Formula & System & Theory & Remark & Result \\
\hline
an O vacancy with added H near the interface of amorphous Al2O3 on amorphous InGa3Zn2O8 & 1.2 Å into the amorphous Al2O3 from interface 1 & DFT-HSE06 & one site in one model; this method missed its lab check & isotropic 69Ga hyperfine parameter at the most spin-polarized atom in charge state 0 2060.0 MHz \\
aqueous-phase H$_3$PO$_4$ & singlet, protonated at phosphoryl O ×3; ligand, in any protonation state: phosphate & B3LYP-D4/C-PCM with no outer waters & - & O–H bond length for the most positively charged H 0.974 Å; zero point energy E$_{ZP}$ 125.3 kJ/mol \\